When Cr2MgO4 (I41/amd, No. 141) (biaxially strained by +2% in the (001) plane) is calculated with GGA-PBEsol, the me* is 0.93 mₑ.
When NbSe2Br2 (C2/m, No. 12) is calculated with PBE+D3(BJ) (remark: doubtful), the me* is 0.55 mₑ.
We ran RPBE on Zr2TiHfO8 (Immm, No. 71) (remark: doubtful) and found that its me* is 1.46 mₑ.
When ordered Ga0.2Al0.8As (Cm, No. 8) (uniaxial [001] strain of -1%) is calculated with GGA-PBEsol (remark: doubtful), the me* is 0.32 mₑ.
When ordered Hf0.5Zr0.5O2 (P-4m2, No. 115) (sheared by +2.25% between the [110] and [001] axes) is calculated with PW91, the me* is 0.90 mₑ.
When BaSr2PAs (P4mm) is calculated with GGA-PBE, the me* is 0.28 mₑ.
We ran MS2 on NbVTa2O10 (Amm2, No. 38) (at p = 15 GPa) (remark: doubtful) and found that its me* is 1.87 mₑ.
When Mg3PbS4 (R3m, No. 160) is calculated with GGA-PBE, the me* is 0.81 mₑ.
We ran GLLB-SC on GeSi3O8 (Pmmm) and found that its me* is 0.48 mₑ.
When ordered Mg0.375Zn0.625S (Pm, No. 6) is calculated with r²SCAN, the me* is 0.22 mₑ.
We ran LDA on ordered Mg0.5Hg0.5S (R3m, No. 160) and found that its me* is 0.10 mₑ.
We ran r²SCAN on TaNb2AsO10 (Pm) and found that its me* is 1.02 mₑ.